DFT results

formula	case	method	remark	E − E_Pca2_1 [meV per formula unit]
monoclinic (P21/c) HfO2 with Pb on 9.38% of the cation sites and compensating vacancies on 4.69% of the O sites	stress-free, one quasi-random Hf29Pb3O61 cell	PBEsol	not checked against measurements	-19.1
antipolar Pbca phase of HfO2 with Pb substituted on 6.25% of the cation sites and 3.12% of the O sites vacant for charge compensation	zero external stress, random alloy modelled by one Hf30Pb2O62 SQS	r2SCAN	not checked against measurements	-15.4